First-principles data

KLaS₄ in P4/nbm
functional: r²SCAN+SOC
spin splitting of the valence band: 0.00 meV
valence-band spin-splitting strength α_v: 0.00 eV Å
magnitude of the conduction-band spin splitting: 0.00 meV
spin-splitting strength α in the conduction band: 0.00 eV Å

C₂₀H₂₅NO₅ in P1
functional: r²SCAN+SOC
spin splitting of the valence band: 0.00 meV
magnitude of the conduction-band spin splitting: 0.00 meV

Si₂As₂O₇ in P1̄
functional: r²SCAN+SOC
spin splitting of the valence band: 0.00 meV
valence-band spin-splitting strength α_v: 0.00 eV Å
magnitude of the conduction-band spin splitting: 0.00 meV
spin-splitting strength α in the conduction band: 0.00 eV Å

C₄H₁₀HgS₂ in C2/c
functional: r²SCAN+SOC
spin splitting of the valence band: 0.00 meV
valence-band spin-splitting strength α_v: 0.00 eV Å
magnitude of the conduction-band spin splitting: 0.00 meV
spin-splitting strength α in the conduction band: 0.00 eV Å